{"formula": "Ge4Te3SSe4", "case": "two-dimensional crystal", "xc": "r2SCAN", "remark": "doubtful: the cell and its end members may not have kept one structure", "energy of mixing from GeSSe and GeTeSe as such sheets [meV/atom]": 11.31}